Simulation summary

compound; space group; system; theory; D(E) averaged from about 0.4 eV below to about 0.4 eV above EF [states/eV per atom]
AlMgB4; P6/mmm, no. 191; substitutional tin impurity at the aluminum site, 1 in 4; DFT (LDA); 0.104
Mg6Ba2Ge3; P31m, no. 157; neutral magnesium vacancy (10-fold site), 33-atom cell; r²SCAN+rVV10; 0.358